Simulation summary

We ran r²SCAN molecular dynamics on the recoil ejection of Si(NH2) from the surface of rearranged amorphous Si$_3$N$_4$ with NH$_2$ and NH groups (15.18 eV kick of the Si(NH$_2$) group as a whole away from the surface along its normal, attached through 3 Si-N bonds, Si 2.25 Å below the topmost atom, 1.16 nm² cell at 0 K, one trajectory, fragment = kicked atoms with any co-departing ligands, minus dropped ones) (remark: a learned potential made the glass) and found that its maximum force holding the departing fragment back is 9.87 eV/Å and its rise of the departing fragment at the greatest force is 0.98 Å.